DFT results

Compound & Symmetry & Functional & Result \\
\hline
VOF2 & Cc, monoclinic & HSE06 hybrid DFT & max abs(m) in V atomic spheres 0.79 Bohr magnetons; max abs(m) in O atomic spheres 0.13 Bohr magnetons \\
FeClF & P42/mmc & HSE06 hybrid DFT & max abs(m) in Fe atomic spheres 3.35 Bohr magnetons \\
Nb2O(PO4)2 & Cmce, orthorhombic & HSE06 hybrid DFT & max abs(m) in Nb atomic spheres 0.46 Bohr magnetons; max abs(m) in O atomic spheres 0.17 Bohr magnetons \\
manganite (MnO(OH)) & - & HSE06 hybrid DFT & max abs(m) in Mn atomic spheres 3.32 Bohr magnetons \\